According to r2SCAN, GaLuZnSe$_2$STe (space group P1) (remark: doubtful) has an electron effective mass of 0.78 m_e.
At the r2SCAN level, BiRbSeTe (space group R3m) shows an electron effective mass of 0.18 m_e.
According to r2SCAN, SrBa$_3$Ge$_2$S$_8$ (space group Pm) (remark: doubtful) has an electron effective mass of 0.74 m_e.
According to r2SCAN, FeLiF$_6$ (space group P312) (remark: doubtful) has an electron effective mass of 5.22 m_e.
According to r2SCAN, La$_2$SrO$_2$F$_4$ (space group I4/mmm) has an electron effective mass of 0.76 m_e.
According to r²SCAN+rVV10, YLu$_5$O$_9$ (space group P3m1) has an electron effective mass of 0.45 m_e.
At the LDA level, NbMg$_3$SbO$_8$ (space group R3m) shows an electron effective mass of 0.37 m_e.
At the TASK level, Ga$_2$AlInSb$_4$ (space group Amm2) (remark: doubtful) shows an electron effective mass of 0.07 m_e.